Computed values

PBE0 run on YSc2Al2GaN6 (C2) (remark: doubtful: it includes the strain energy of another functional's geometry) finished: alloy formation enthalpy from the C2 parent compounds YSc4GaN6 and YAl4GaN6 = 58.83 meV/atom